We ran MS0 on the (110) surface of Ru2AuAl3 [P4/mmm] (10.9 Å film) and found that its E_vac − EF is 4.82 eV.
When cubic RhRuZrHf [F-43m] is calculated with DFT-PBEsol, the formation energy is -0.73 eV/atom.
We ran DFT-HSE06 on an O_{N} center in cubic ZnCa₃N [Pm-3m] (1/8 substitution) (remark: doubtful) and found that its DOS near EF (about ±0.4 eV) is 0.471 states/eV per atom.
When a neutral N vacancy (next to 1 Al and 3 In) in In4GaAlN6 [P3] (36-atom cell, from the pure elements) is calculated with DFT (LDA) (remark: doubtful: it includes the strain energy of another functional's geometry), the formation enthalpy is 2.47 eV.
When an In_{Ga} center in cubic GaZnIr₂ [Fm-3m] (1/8 substitution) is calculated with r²SCAN+rVV10, the DOS near EF (about ±0.4 eV) is 0.280 states/eV per atom.
When tetragonal AlPt₂Ti₂Sb [I-42d] is calculated with DFT-PBEsol, the formation energy is -0.87 eV/atom.
We ran SOGGA on monoclinic InLa₈Mg₂(001) surface [C2/m] (t_film = 22.8 Å) (remark: doubtful: it includes the strain energy of another functional's geometry) and found that its E_surf is 0.99 J m⁻².
When hexagonal WNb₂CN₂(11-20) surface [P-6m2] (t_film = 8.8 Å) is calculated with DFT-PBEsol, the DOS near EF (about ±0.2 eV) is 0.456 states/eV per atom.
When hexagonal PtRu₅(11-20) surface [P-6m2] (t_film = 8.1 Å) is calculated with OFR2, the DOS near EF (about ±0.2 eV) is 1.396 states/eV per atom.
We ran r²SCAN+SOC on RaCa2As2 [P-3m1] and found that its calculated electronic band gap is 1.74 eV.
We ran DFT-HSE06 on a Ga_{Cu} center in tetragonal Cu₂PtMn [I4/mmm] (Ga doping level: 6.25%) and found that its DOS near EF (about ±0.4 eV) is 0.264 states/eV per atom, its near-EF spin polarization is -16.66 %, its total spin moment per cell is 35.86 Bohr magnetons and its largest atomic spin magnetic moment is 4.357 Bohr magnetons.
We ran DFT-HSE06 on Re substituting for Ag in AgNCO [P21/m] (1 in 8) (remark: doubtful: the result may have an error that comes from the set-up or the analysis) and found that its largest atomic spin magnetic moment is 2.094 Bohr magnetons.